With r2SCAN+rVV10, we obtain for C32H28N10O4S2 in P-1, #2 a C 2p electron count per atom (filled states) of 2.7, an occupied C 2p band center relative to the valence band maximum of -5.18 eV, a H 1s electron count per atom (filled states) of 0.6, an occupied H 1s band center relative to the valence band maximum of -6.46 eV, an O 2p electron count per atom (filled states) of 4.8 and an occupied O 2p band center relative to the valence band maximum of -3.89 eV.